First-principles data

## (101) surface of α-cristobalite SiO2 with 4.9 Q³ silanols per nm², reaction O-Zr(NEtMe)3* + H2S → O-Zr(NEtMe)2(SH)* + HNEtMe (co-reactant's ligand exchange; following O-H* + Zr(NEtMe)4 → O-Zr(NEtMe)3* + HNEtMe; the grafted Zr is bonded to one O and one OH of the surface), A_cell = 1.63 nm²
r²SCAN+rVV10 results
remark: not checked against measurements
E_ads before reaction (negative = bound): -0.50 eV
reaction energy from separated reactants to separated products: -0.22 eV
energy of the separated products relative to the separated reactants for the best site identified: -0.51 eV
reaction energy ΔE from non-interacting reactants to adsorbed products, desorption not included: -1.19 eV
E_des of the gas-phase product: 0.97 eV